DFT results

We ran PW91 on trigonal WZrN (space group P3m1, trigonal) (remark: doubtful: it includes the strain energy of another functional's geometry) and found that its formation energy is -0.7 eV atom⁻¹.
We ran GGA-PBE on rhombohedral MgGeSi (space group R3m, rhombohedral) and found that its formation energy is 0.0 eV atom⁻¹.
When Ti2Nb3N5 (space group P-6m2) is calculated with GGA-PBE (remark: doubtful: it includes the strain energy of another functional's geometry), the formation energy is -1.5 eV atom⁻¹.
When trigonal ReVS3Te (space group P3m1, trigonal) is calculated with PBE+D3(BJ), the formation energy is -0.5 eV atom⁻¹.